Calculated properties

[r²SCAN] hexagonal CrMo3N4 (P-6m2), carbon replacing nitrogen (C_N) (next to 6 Mo), 1 out of 16 (remark: doubtful): density of states within about 0.4 eV of the Fermi level = 0.504 states/eV per atom